## titanium chromium nitride (Ti$_5$CrN$_6$) in C2/m
BLYP results
remark: not the ground state
magnetization M: 0.17 μB per atom

## U-Hg compound UHg$_2$ in P6/mmm, (10-11)-oriented surface, slab thickness = 9.8 Å
PBEsol+SOC results
magnetization M: 0.43 μB per atom

## zirconium manganese germanide (ZrMnGe) in I4/mmm, (100)-oriented surface, slab thickness = 11.3 Å
r2SCAN results
magnetization M: 1.19 μB per atom

## Ti-Pd-Cu-Zn compound Ti$_2$PdCu$_2$Zn$_2$ in R-3m, (10-11)-oriented surface, slab thickness = 10.8 Å
PBEsol results
remark: doubtful: the cells may be in different spin or electronic states, so their differences needn't come from the stated change
magnetization M: 0.07 μB per atom

## Cd2CuP2O8 in P-1
PBEsol results
magnetization M: 0.08 μB per atom

## V-Cr-Co compound V$_2$CrCo in P4/mmm
PBEsol results
magnetization M: 0.21 μB per atom

## Ag4Cu2Ni3 in Cm
PBEsol results
magnetization M: 0.05 μB per atom

## Fe-Co-Ni compound Fe$_3$Co$_2$Ni in P4mm
HISS results
magnetization M: 2.21 μB per atom